First-principles data

formula, space group, case, method, remark, result
Ta5Pt(010), "Cmmm, #65", slab thickness = 20.2 Å, r2SCAN, -, surface energy 3.07 J/m²
Cd3Zn3SSe5, "P3m1, #156", "neutral vacant Cd site (Va(Cd)) (site 3 of 3), supercell size: 36 atoms, reference: pure elements", MACE-MPA-0 (machine-learned potential), -, formation energy 2.46 eV
PdAu4Ag4(001), "I4/mmm, #139", slab thickness = 4.0 Å, PBEsol, -, theoretical band gap 0.00 eV
PtNi2(100), "C2/m, #12", slab thickness = 3.9 Å, PBEsol, -, density of states within about 0.2 eV of the Fermi level 1.679 states/eV per atom; spin polarisation near the Fermi level -79.30 %; largest spin moment on one atom 0.945 μB
CsRbAs3, "Fmmm, #69", "K incorporated on the Cs sublattice (K(Cs)), on 1 of 6 sublattice sites", optB88-vdW, doubtful: it includes the strain energy of another functional's geometry, substitution energy 0.24 eV
CuSiAsS(11-20), "R3m, #160", slab thickness = 9.4 Å, HISS, doubtful: it includes the strain energy of another functional's geometry, surface energy 0.71 J/m²
Zr2Ta3C5, I4/mmm, "(001) surface, 11.3 Å film", PBEsol, -, work function 3.09 eV
Hf2ScRu4In, "P2/m, #10", -, PET-OMat-S (machine-learned potential), -, shear modulus (Hill average) 81.44 GPa; Young's modulus (Hill average) 211.1 GPa; highest zone-centre vibration of the computed cell 247.7 cm⁻¹; energy of mixing from Hf3Ru4In and Sc3Ru4In in the R-3m structure -13.07 meV/atom; Poisson's ratio (Hill average) 0.296; longitudinal speed of sound in a polycrystal 4.970 km/s
CoCu6Al(11-20), "R-3m, #166", slab thickness = 8.0 Å, SevenNet-l3i5 (machine-learned potential), -, surface energy 1.53 J/m²
MgCd4SeTe4, Cm, "P substituting for Te (site 3 of 4), 1 in 12", HSE06, doubtful: it includes the strain energy of another functional's geometry, substitution energy 2.43 eV
Ti2W2N3, "I4/mmm, #139", "neutral vacant Ti site (Va(Ti)), calculated in a cell of 35 atoms", PBEsol, -, density of states within about 0.4 eV of the Fermi level 0.386 states/eV per atom
Ti2TaFe(110), "P4/mmm, #123", slab thickness = 8.4 Å, PBEsol, -, density of states within about 0.2 eV of the Fermi level 0.940 states/eV per atom